Computed values

With DD-r2SCANH, we obtain for a neutral Tl vacancy in TlGeF2Br (space group P-1) (30-atom cell) a theoretical HOMO-LUMO gap of 2.559 eV, a total spin magnetic moment of the cell of 1 Bohr magnetons and a highest spin moment of any atom of 0.285 Bohr magnetons.
Calculations on Mo3B2 (space group P4/mbm, #127) with WC yield a density of states N(E) averaged over approximately E_F ± 0.4 eV of 0.537 states/eV per atom.
Calculations on the (110) surface of Ta5Rh4Pt (space group P4/mmm) (8.0 Å film) with DFT-r2SCAN yield an E_surf of 2.84 J/m^2.
Calculations on an ultrathin sheet of ZnAs2F12 (space group P-1, #2) (2 ML) with rVV10 yield an effective mass of electrons of 0.74 m₀.
With r2SCAN+SOC, we obtain for Zr6CuTe2 (space group P-62m) (remark: doubtful: it includes the strain energy of another functional's geometry) a ΔE_f of -0.59 eV per atom.
With DFT-r2SCAN, we obtain for Sn2CdZnAs3Sb (space group P1, #1) a cell parameter a of 6.106 Å, a b-axis lattice constant of 6.119 Å, a c-axis lattice parameter of 7.419 Å, a crystal density of 5.579 g cm⁻³, a mean nearest-neighbor separation of 2.561 Å and a mean Cd–neighbor distance (4 nearest neighbors) of 2.685 Å.
With TASK, we obtain for WHfBaN4 (space group P2_1/m, #11) a theoretical largest eigenvalue gap in the neighborhood of the Fermi level of 2.887 eV and a theoretical HOMO-LUMO gap of 2.887 eV.
With DFT-PBEsol, we obtain for the (100) PtNaCsAs2 surface (space group Cmcm, #63) (thickness t = 6.8 Å) an E_surf of 0.16 J/m^2.
Calculations on BaAu2SnSb (space group I-4m2) with DFT-HSE06 yield a density of states N(E) averaged over approximately E_F ± 0.4 eV of 0.340 states/eV per atom.
With DFT-r2SCAN, we obtain for the (11-20) In2TaTi3C2 surface (space group P3m1, #156) (thickness t = 4.7 Å) a work function Φ of 3.86 eV.
With DFT-r2SCAN, we obtain for the (010) HgPb2S2I2 surface (space group C2/m, #12) (thickness t = 11.1 Å) an EA of 3.52 eV.
Calculations on the (100) Sn2SrCs2S4 surface (space group C2/m, #12) (thickness t = 7.9 Å) with DFT-PBEsol yield an ionisation energy of 4.69 eV.
With SevenNet-0 (machine-learned potential), we obtain for a neutral Pt vacancy in Pt3Pd5 (space group R-3m) (32-atom cell, Pt-rich) a ΔE_f of 1.27 eV.
Calculations on the (0001) ZrHf3Mg3 surface (space group P6_3/m, #176) (thickness t = 7.4 Å) with DFT-HSE06 yield a theoretical bandgap of 0.00 eV.
With DFT-PBEsol, we obtain for Zn replacing Al (ZnAl) (site 1 of 3) in Al6CuPt (space group Pmmm, #47) (1/24 substitution) a density of states N(E) averaged over approximately E_F ± 0.4 eV of 0.375 states/eV per atom.
Calculations on a neutral Cd vacancy (site 3 of 5) in Cd5Hg2ZnS8 (space group Cm) (48-atom cell, from the pure elements) with DFT-r2SCAN yield a ΔE_f of 4.35 eV.